crystal & system & method & remark & nuclear quadrupole interaction constant C_Q(¹¹⁵In) [MHz] & η (EFG) \\
\hline
a-InZnO (In:Zn = 2:1) & In atom (bonded to 5 O; 3.90 Å from the defect) at interstitial H (charge +1; as a hydroxyl; nearest metals Zn at 2.3 Å, In at 2.6 Å, In at 2.7 Å, In at 2.8 Å and In at 3.0 Å) & r2SCAN & such values missed their lab check, which had only other elements; a learned potential made the glass & 201 & 0.73 \\